DFT results

| formula | symmetry | functional | result |
|---|---|---|---|
| orthorhombic Nb2Ru5Ir | Pbam | r2SCAN | bare intraband plasma frequency ħω_p 6.49 eV; smallest principal value of unscreened ħω_p 6.29 eV; energy of the lowest plasmon mode 10.11 eV; absorptance averaged over the solar spectrum in the opaque limit 30 %; visible transmittance T_vis at a film thickness of 10 nm 11 %; width of the hyperbolic frequency range 0.00 eV |
| orthorhombic LaPdGaAl2 | Imm2 | r2SCAN | bare intraband plasma frequency ħω_p 4.65 eV; smallest principal value of unscreened ħω_p 4.33 eV; energy of the lowest plasmon mode 13.13 eV; plasmonic quality factor −ε_1/ε_2 at 633 nm 0.39; absorptance averaged over the solar spectrum in the opaque limit 39 %; visible transmittance T_vis at a film thickness of 10 nm 28 % |